First-principles data

With HSE12, we obtain for ordered Mg0.5Hg0.5S (space group R3m) (fixed MgCdS2 cell) a calculated direct gap Eg,dir of 2.051 eV.
Calculations on Ga5N4P (space group Imm2) with HISS+SOC yield a calculated direct gap Eg,dir of 1.278 eV.
With DFT-HSE06, we obtain for half-Heusler HfPtGe (at 15 GPa) a calculated direct gap Eg,dir of 2.869 eV.
Calculations on NbRhSi (space group F-43m) (on the lattice of NbRhGe) with MVS yield a calculated direct gap Eg,dir of 1.160 eV.
With r²SCAN+rVV10, we obtain for C5H3ClN2O2 (space group P1) (at 2 GPa) a calculated direct gap Eg,dir of 2.823 eV.
Calculations on SrLa2S2F4 (space group I4/mmm) with evGW0@PBEsol yield a calculated direct gap Eg,dir of 3.791 eV.
With SG4, we obtain for K3TeH (space group Pm-3m) a calculated direct gap Eg,dir of 3.135 eV.
Calculations on BeCd3Te4 (space group Amm2) with DFT-HSE06 yield a calculated direct gap Eg,dir of 1.827 eV.
Calculations on ordered AlP0.4As0.6 (space group I-4m2) with DFT-HSE06 yield a calculated direct gap Eg,dir of 2.224 eV.
With PBEsol+D3+SOC, we obtain for SeS (space group P1) ((010) in-plane biaxial strain of +3%, no out-of-plane cell relaxation) a calculated direct gap Eg,dir of 1.606 eV.
With r²SCAN+D3(BJ)+SOC, we obtain for ScInS3 (space group P21/m) a calculated direct gap Eg,dir of 2.156 eV.
Calculations on Ge2O3 (space group P21/c) with DFT-HSE06 yield a calculated direct gap Eg,dir of 3.046 eV.